dissociative ionization of gaseous B(O)H into BO + H⁺ + 2 e⁻ by electron impact | CCSD(T)//ωB97X-D3(BJ) (remark: not checked against measurements) | thermodynamic threshold (T = 0 K): 18.34 eV
gas-phase dissociative ionization e⁻ + AlH(NHtBu) → AlH⁺ + NHtBu + 2 e⁻ | ωB97M-V//ωB97X-D3(BJ) (remark: not checked against measurements) | thermodynamic threshold (T = 0 K): 10.84 eV
the gas-phase dissociative ionization e⁻ + RuO2I2 → RuO2I + I⁺ + 2 e⁻ | CCSD(T)//ωB97X-D3(BJ) (remark: not checked against measurements; some of this molecule's thresholds have a large triples correction; includes a large, rough spin-orbit shift) | thermodynamic threshold (T = 0 K): 11.83 eV
dissociative ionization of gaseous CHBrI2 into CHBrI + I⁺ + 2 e⁻ by electron impact | CCSD(T)//ωB97X-D3(BJ) | thermodynamic threshold (T = 0 K): 12.14 eV